First-principles data

crystal & symmetry & method & compression modulus [GPa] \\
\hline
Ru2CoAl4 & R-3m & DFT-HSE06 & 172 \\